First-principles data

compound, space group, theory, energy of mixing from V3Sn and Nb3Sn in the Pm-3n structure [meV/atom]
Nb5VSn2, P-4m2, AM05, 24.77